- PtPb (P63/mmc): DFT-r2SCAN resistivity at 300 K of a square wire 8 nm wide in r2SCAN 24.1 μΩ cm
- Nb3Ru (Fm-3m, cubic): DFT-r2SCAN resistivity at 300 K of a square wire 8 nm wide in r2SCAN 24.1 μΩ cm
- Th2BeAl2Si (Imm2): DFT-r2SCAN resistivity at 300 K of a square wire 8 nm wide in r2SCAN 60.8 μΩ cm
- LaIn2Sn (P4/mmm, tetragonal): DFT-r2SCAN resistivity at 300 K of a square wire 8 nm wide in r2SCAN 28.7 μΩ cm
- Pd5InGe (P4/mmm): DFT-r2SCAN resistivity at 300 K of a square wire 8 nm wide in r2SCAN 20.5 μΩ cm
- KCa2Cu2 (P-6m2): DFT-r2SCAN resistivity at 300 K of a square wire 8 nm wide in r2SCAN 21.3 μΩ cm
- NaHg2 (P6/mmm, hexagonal): DFT-r2SCAN resistivity at 300 K of a square wire 8 nm wide in r2SCAN 30.0 μΩ cm
- Pt2Zn (I4/mmm): DFT-r2SCAN resistivity at 300 K of a square wire 8 nm wide in r2SCAN 8.8 μΩ cm
- YbNi2P2 (I4/mmm, tetragonal): DFT-r2SCAN resistivity at 300 K of a square wire 8 nm wide in r2SCAN 17.5 μΩ cm
- PdH (R3m, rhombohedral): DFT-r2SCAN resistivity at 300 K of a square wire 8 nm wide in r2SCAN 39.1 μΩ cm
- Sc3ZnO (Pm-3m, cubic): DFT-r2SCAN resistivity at 300 K of a square wire 8 nm wide in r2SCAN 38.9 μΩ cm
- Li2Si (R-3m): DFT-r2SCAN resistivity at 300 K of a square wire 8 nm wide in r2SCAN 30.5 μΩ cm
- ThSnAs (P4/nmm, tetragonal): DFT-r2SCAN resistivity at 300 K of a square wire 8 nm wide in r2SCAN 41.0 μΩ cm
- ordered Hf0.5Ti0.5Si (Amm2, orthorhombic): DFT-r2SCAN resistivity at 300 K of a square wire 8 nm wide in r2SCAN 36.5 μΩ cm
- LiLaAu2P2 (P-3m1, trigonal): DFT-r2SCAN resistivity at 300 K of a square wire 8 nm wide in r2SCAN 157.7 μΩ cm
- LaPd2Al3 (P6/mmm, hexagonal): DFT-r2SCAN resistivity at 300 K of a square wire 8 nm wide in r2SCAN 26.7 μΩ cm
- Lu2Ni2Sn (Immm, orthorhombic): DFT-r2SCAN resistivity at 300 K of a square wire 8 nm wide in r2SCAN 34.2 μΩ cm
- NiAs-type TiSb: DFT-r2SCAN resistivity at 300 K of a square wire 8 nm wide in r2SCAN 24.9 μΩ cm
- LaRu2SiP (I4mm, tetragonal): DFT-r2SCAN resistivity at 300 K of a square wire 8 nm wide in r2SCAN 23.7 μΩ cm
- RhPd3Be4 (Im-3m, cubic): DFT-r2SCAN resistivity at 300 K of a square wire 8 nm wide in r2SCAN 27.2 μΩ cm
- Hf2BeSiTe (P-6m2, hexagonal): DFT-r2SCAN resistivity at 300 K of a square wire 8 nm wide in r2SCAN 51.2 μΩ cm
- V3IrB4 (P-6m2): DFT-r2SCAN resistivity at 300 K of a square wire 8 nm wide in r2SCAN 37.3 μΩ cm
- SrNiSb (P-6m2, hexagonal): DFT-r2SCAN resistivity at 300 K of a square wire 8 nm wide in r2SCAN 23.9 μΩ cm
- CaNiBN (P4/nmm, tetragonal): DFT-r2SCAN resistivity at 300 K of a square wire 8 nm wide in r2SCAN 55.7 μΩ cm